First-principles data

At the SevenNet-l3i5 (machine-learned potential) level, FePdZr4 in P4/mmm shows a shear modulus (Hill average) of 23.23 GPa, a Young's modulus (Hill average) of 65.66 GPa, an elastic constant C11 of 176.7 GPa, an elastic constant C12 of 117.9 GPa, an elastic constant C13 of 106.0 GPa and an elastic constant C33 of 138.6 GPa.

At the hybrid DFT (HSE06) level, AgCd2InS4 in I-42m ((001)-plane biaxial strain: -4.5%) shows a theoretical band gap of 1.72 eV.

According to PET-OMAD-S+D3(BJ) (machine-learned potential), SSe3Sr6Te2 in C2/m has a bulk modulus of 42 GPa.

At the vdW-DF-cx level, LuRhPtAu in Pmmm (on the lattice of ScRhPtAu) shows a density of states within about 0.2 eV of the Fermi level of 0.744 states/eV per atom and a mean Fermi velocity of 3.482 10⁵ m/s.

At the hybrid DFT (HSE06) level, Ca2C4N4SeS3 in P1 shows a highest zone-centre vibration of the computed cell of 2131 cm⁻¹.

According to MACE-MPA-0 (machine-learned potential), VNbCN in P4/nmm (remark: doubtful: it relaxed to a cell whose proportions differ from the given one's by over 8%) has a volume of 10.5 Å³/atom.

According to DFT (PBEsol), Mg5STe4 in I-4m2 has a static dielectric constant of 8.0.

At the rev-vdW-DF2 level, CuNi2Ti in I4/mmm shows a formation energy of -0.37 eV/atom.

At the DFT (PBEsol) level, PbS4Zn3 in P-43m shows a volume of 22.6 Å³/atom.

According to DFT (PBEsol), IrGe in P213 has a density of 15.28 g/cm³, a mean distance to the nearest neighbour of 2.553 Å, a lattice constant a of 4.865 Å and a mean distance from the Ir site to its 13 nearest neighbours of 2.799 Å.

At the PET-MAD-S 1.6 (machine-learned potential) level, Al6As2PSb3 in P3m1 shows a volume of 25.7 Å³/atom.

According to vdW-DF2, CaCs2F6Na in Fm-3m (under 6 GPa) has a density of states within about 0.2 eV of the Fermi level of 1.981 states/eV per atom.

At the DFT (r2SCAN) level, C2InNb4S in P-6m2 shows a resistivity from phonons at 300 K (in the basal plane) of 20.04 μΩ cm, a resistivity from phonons at 300 K (along c) of 107.3 μΩ cm, an electron-phonon coupling constant λ of 0.476 and an electrons' mean free path at 300 K of 5.539 nm.

At the hybrid DFT (HSE06) level, ZrSiO4 in Pnc2 (on the lattice of TiSiO4) shows a theoretical smallest direct gap of 6.202 eV.

According to DFT (PBEsol), BBi5Ga3In in R3m (constrained to the InGa3BSb5 lattice) has a density of states within about 0.2 eV of the Fermi level of 0.118 states/eV per atom.

According to r2SCAN+rVV10, WMo2STe3Se2 in Cm (-3% biaxial strain in the (001) plane) (remark: without LO-TO splitting) has a highest zone-center phonon of 390 cm-1.